Y2CuAg3 (P4mm) was studied in r²SCAN, where its reflectance (450 nm) equals 51 %, its reflectance (550 nm) equals 50 %, its reflectance (633 nm) equals 49 % and its reflectance (650 nm) equals 48 %.
AgCSc₃ (R3̄c, #167) was studied in r²SCAN, where its magnetic moment equals 0.12 μB per atom.
ordered LaTe₀.₇₅S₀.₂₅ (R3̄m, #166) was studied in r²SCAN+rVV10, where its permittivity at 633 nm (ε1) equals 0.25 and its permittivity at 633 nm (ε2) equals 3.2.
Within r²SCAN shifted to the HSE06 gap, F₈Lu₂Sr (C2/m, #12) is found to have an onset of direct absorption at 1 per μm of 9.73 eV, a calculated onset above band gap of 0.35 eV, an onset of direct absorption at 10 per μm of 10.40 eV, a direct absorption at 589 nm of 0.00 per μm and an efficiency of an ideal solar cell 0.5 μm thick by direct absorption of 0.0 %.
Within r²SCAN, YPd4Ge12 (Im-3) is found to have a mean Bader basin volume (Y) of 17.7 Å³, a mean Bader basin volume (Pd) of 19.2 Å³ and a mean Bader basin volume (Ge) of 18.8 Å³.
Within r²SCAN+U, Cs₂F₇Fe₂O₈P₃ (Aea2, #41) is found to have an electrons per atom (filled shells, Cs 5p) of 6.0, a band centre from the valence band top (filled shells, Cs 5p) of -5.90 eV, an electrons per atom (filled shells, Fe 3d) of 5.5, a band centre from the valence band top (filled shells, Fe 3d) of -5.64 eV, an electrons per atom (filled shells, P 3p) of 1.0 and a band centre from the valence band top (filled shells, P 3p) of -5.33 eV.
Within r²SCAN, Ni₆SiY₁₂ (Im3̄, #204) is found to have a states at the Fermi level per eV per atom of its element (Y 4d) of 0.90, a states at the Fermi level per eV per atom of its element (Ni 3d) of 0.44 and a states at the Fermi level per eV per atom of its element (Si 3p) of 0.35.
Within r²SCAN, MnCoRh6 (P4/mmm) is found to have a states at the Fermi level per eV per atom of its element (Mn 3d) of 0.44, a states at the Fermi level per eV per atom of its element (Co 3d) of 1.36 and a states at the Fermi level per eV per atom of its element (Rh 4d) of 1.00.